Formula  Space group  lab value  Theory  Result
TiCrN2  R-3m, no. 166  -  r2SCAN meta-GGA  D_calc 5.79 g/cm^3; energy relative to competing phases 29 meV per atom; atomisation energy per atom 5.81 eV atom⁻¹; Fermi-level density of states 0.25 per eV per atom
Al2Ca3P4  C2/c, no. 15  density 2.474 g/cm³ (monoclinic, 200 K, calculated from X-ray cell)  r2SCAN meta-GGA  D_calc 2.48 g/cm^3; energy relative to competing phases -35 meV per atom; atomisation energy per atom 4.20 eV atom⁻¹
monoclinic distrontium silicate  -  Sr2SiO4 (phase not stated): density 4.5 g/cm³  r2SCAN meta-GGA  D_calc 4.54 g/cm^3; energy relative to competing phases -59 meV per atom; atomisation energy per atom 6.08 eV atom⁻¹
thiospinel magnesium thiochromite  -  -  r2SCAN meta-GGA  D_calc 3.23 g/cm^3; energy relative to competing phases -23 meV per atom; atomisation energy per atom 4.18 eV atom⁻¹
W5Li7O16  P1, no. 1  -  r2SCAN+U+rVV10  D_calc 7.05 g/cm^3; energy relative to competing phases 53 meV per atom
Rb2BaC2O6  R-3m, no. 166  -  r2SCAN meta-GGA  D_calc 3.75 g/cm^3; energy relative to competing phases 25 meV per atom; atomisation energy per atom 5.37 eV atom⁻¹
Ga3Se2S2  C2/m, no. 12  -  r2SCAN meta-GGA  D_calc 5.16 g/cm^3; energy relative to competing phases 210 meV per atom; atomisation energy per atom 3.32 eV atom⁻¹; Fermi-level density of states 0.18 per eV per atom
ThZnAsN  R-3m  -  r2SCAN meta-GGA  D_calc 8.37 g/cm^3; energy relative to competing phases -155 meV per atom; atomisation energy per atom 5.07 eV atom⁻¹
NbCs2F6  P-3m1, no. 164  -  r2SCAN meta-GGA  D_calc 4.53 g/cm^3; energy relative to competing phases -15 meV per atom; atomisation energy per atom 4.73 eV atom⁻¹
InAgGeSe4  I-4, no. 82  -  r2SCAN meta-GGA  D_calc 5.42 g/cm^3; energy relative to competing phases -9 meV per atom; atomisation energy per atom 3.20 eV atom⁻¹
Al2ZnHf  Cmcm, no. 63  -  r2SCAN meta-GGA  D_calc 7.41 g/cm^3; energy relative to competing phases 138 meV per atom; atomisation energy per atom 4.04 eV atom⁻¹; Fermi-level density of states 0.39 per eV per atom
SnCdCs2O4  I-4, no. 82  -  r2SCAN meta-GGA  D_calc 5.50 g/cm^3; energy relative to competing phases 49 meV per atom; atomisation energy per atom 3.71 eV atom⁻¹
Sn6V6Gd  P6/mmm, no. 191  -  r2SCAN meta-GGA  D_calc 7.83 g/cm^3; energy relative to competing phases -14 meV per atom; atomisation energy per atom 4.25 eV atom⁻¹; Fermi-level density of states 0.45 per eV per atom
ScB3O6  C2, no. 5  -  r2SCAN meta-GGA  D_calc 2.51 g/cm^3; energy relative to competing phases 42 meV per atom; atomisation energy per atom 6.84 eV atom⁻¹
Al4Zr5  P63/mcm, no. 193  -  r2SCAN+rVV10  D_calc 5.27 g/cm^3; energy relative to competing phases 65 meV per atom; atomisation energy per atom 5.43 eV atom⁻¹; Fermi-level density of states 0.67 per eV per atom
BiGa2Ca5  I4/mcm, no. 140  -  r2SCAN meta-GGA  D_calc 3.80 g/cm^3; energy relative to competing phases -5 meV per atom; atomisation energy per atom 2.95 eV atom⁻¹; Fermi-level density of states 0.43 per eV per atom
NbHf2C  R-3m, no. 166  -  r2SCAN meta-GGA  D_calc 11.35 g/cm^3; energy relative to competing phases 157 meV per atom; atomisation energy per atom 7.12 eV atom⁻¹; Fermi-level density of states 0.63 per eV per atom
GaScO3  C2/m, no. 12  -  r2SCAN meta-GGA  D_calc 4.59 g/cm^3; energy relative to competing phases 0 meV per atom; atomisation energy per atom 6.05 eV atom⁻¹
Ti3CN2  P-3m1  -  r2SCAN meta-GGA  D_calc 5.24 g/cm^3; energy relative to competing phases 11 meV per atom; atomisation energy per atom 6.85 eV atom⁻¹; Fermi-level density of states 0.36 per eV per atom
Mg2In7  P-31m  -  r2SCAN meta-GGA  D_calc 6.33 g/cm^3; energy relative to competing phases 33 meV per atom; atomisation energy per atom 2.29 eV atom⁻¹; Fermi-level density of states 0.41 per eV per atom
Al8SiO14  Pmc21, no. 26  -  r2SCAN+rVV10  D_calc 3.02 g/cm^3; energy relative to competing phases 127 meV per atom; atomisation energy per atom 6.45 eV atom⁻¹
Rh2BaGe2  I4/mmm, no. 139  -  r2SCAN meta-GGA  D_calc 7.58 g/cm^3; energy relative to competing phases -102 meV per atom; atomisation energy per atom 4.96 eV atom⁻¹; Fermi-level density of states 0.22 per eV per atom
CuAgF4  P21/c, no. 14  -  r2SCAN+U  D_calc 5.19 g/cm^3; energy relative to competing phases 19 meV per atom
RuLa2NaO6  P21/c, no. 14  -  r2SCAN meta-GGA  D_calc 6.20 g/cm^3; energy relative to competing phases -39 meV per atom; atomisation energy per atom 5.87 eV atom⁻¹